Task: estimate the DFT (PBEsol) result for Si3CGe2 (space group Imm2).
Answer: density of states within about 0.2 eV of the Fermi level 0.086 states/eV per atom

Task: estimate the PET-OMAD-S (machine-learned potential) result for Ti<sub>2</sub>CN (space group #59).
Answer: volume 9.6 Å³ per atom

Q: What does LDA (VWN) give for a Co substitutional (Co<sub>Fe</sub>) in iron (space group #63) (12.5% Co-doped, under +1.5% (10-10) epitaxial strain) (remark: doubtful)?
A: The density of states within about 0.4 eV of the Fermi level is 1.510 states/eV per atom.

Task: estimate the SCAN result for a neutral H interstitial (H<sub>i</sub>) in orthorhombic lanthanum tantalate (24-atom supercell).
Answer: calculated widest gap near the Fermi level 3.695 eV and calculated gap between filled and empty levels 0.000 eV

Task: estimate the MACE-MPA-0 (machine-learned potential) result for zinc silicon nitride (space group #160).
Answer: bulk modulus 163 GPa

Task: estimate the PBE+D3(BJ) result for Ta<sub>2</sub>PdSe<sub>6</sub> (space group #12).
Answer: volume 21.3 Å³ per atom

Task: estimate the DFT-LDA result for the (10-10) face of Zr<sub>2</sub>CN (space group #166) (4.7 Å slab).
Answer: density of states within about 0.2 eV of the Fermi level 0.557 states/eV per atom

Q: What does r2SCAN meta-GGA give for ScIn<sub>2</sub>AlN<sub>4</sub> (space group #8)?
A: The shortest distance between two atoms is 1.906 Å.

Task: estimate the PET-OMAD-S (machine-learned potential) result for ZrSnSe<sub>4</sub> (space group #74).
Answer: volume 25.8 Å³ per atom

Task: estimate the DFT (PBEsol) result for the (110) surface of PdFe3 (space group Fm-3m) (8.3 Å film).
Answer: net magnetic moment 2.22 μB per atom

Task: estimate the DFT (PBE) result for AuLiTe<sub>4</sub> (space group #13) (remark: doubtful: the gap is so narrow that the bands may be crossed or inverted).
Answer: calculated smallest direct gap 0.436 eV

Q: What does RPBE+D3 give for S substituting for I (4-fold site) in Li4SrSe2I2 (space group P4/mmm) (1 in 8)?
A: The calculated widest gap near the Fermi level is 2.656 eV and the calculated gap between filled and empty levels is 0.000 eV.

Q: What does DFT (PBE) give for Sn incorporated on the In sublattice (Sn<sub>In</sub>) (4-fold site) in In<sub>2</sub>CS (space group #156) (+1% biaxial strain in the (0001) plane (indexed on the ordered cell), 12.5% Sn doping)?
A: The calculated gap between filled and empty levels is 0.000 eV.

Q: What does DFT-LDA give for MnP-type nickel germanide?
A: The density of states within about 0.4 eV of the Fermi level is 0.309 states/eV per atom.

Q: What does PET-OMat-S (machine-learned potential) give for a two-dimensional (2D) nanosheet of BiSbI<sub>6</sub>?
A: The highest zone-centre vibration of the computed cell is 155.0 cm⁻¹.

Task: estimate the DFT-LDA result for S incorporated on the Sb sublattice (S<sub>Sb</sub>) (next to 3 Ga and 1 In) in CuPt-ordered In<sub>0.5</sub>Ga<sub>0.5</sub>Sb (on 1 of 14 sublattice sites).
Answer: lattice constant a 4.416 Å, lattice constant c 21.61 Å, mean distance from the doped site to its 4 nearest neighbours 2.566 Å and change in volume per atom -1.118 %

Task: estimate the r2SCAN meta-GGA result for the (11-20) face of RbO<sub>3</sub>Br (space group #160) (6.1 Å slab).
Answer: ionization potential 6.90 eV

Q: What does DFT (PBE) give for a (0001) film of CoCu2 (about 13 Å thick ({111} on the underlying cubic axes), with Au for the outermost Cu)?
A: The work function is 5.09 eV.

Q: What does DFT (PBE) give for copper indium diselenide (space group #160)?
A: The density of states within about 0.4 eV of the Fermi level is 0.147 states/eV per atom.

Task: estimate the DFT (PBE) result for MgCdZn<sub>2</sub>O<sub>4</sub> (space group #156).
Answer: calculated smallest direct gap 0.526 eV

Q: What does MACE-MPA-0+D3(BJ) (machine-learned potential) give for SnSi2O6 (space group C2)?
A: The volume is 14.1 Å³ per atom.

Task: estimate the PBE+D3(BJ) result for a sheet of NbW2S5Se (space group Cm) (2 layers).
Answer: cleavage energy 0.63 J/m²

Task: estimate the r2SCAN meta-GGA result for the (110) face of CoCuAl (space group #107) (8.0 Å slab).
Answer: density of states within about 0.2 eV of the Fermi level 0.616 states/eV per atom

Task: estimate the DFT (PBE) result for the (10-10) face of α-titanium (space group #194) (5.1 Å slab).
Answer: surface energy 2.04 J/m²
Experiment gives Ti (P63/mmc) a mean surface energy of 1.7 J/m².